DFT results

With HSE06, we obtain for H interstitial in low-density amorphous InGaZnO4 (5.53 g/cm³) (168-atom sample no. 2) (remark: a learned potential made the glass; not checked against measurements; the RPA puts such levels lower in energy) a conduction band minimum minus the (+1/-1) transition level from the lowest formation energy over sites in each charge state (only the hydride included for -1) of -0.88 eV and a +1/-1 transition level depth below the conduction band edge, from the global-minimum site of each charge state of -0.58 eV.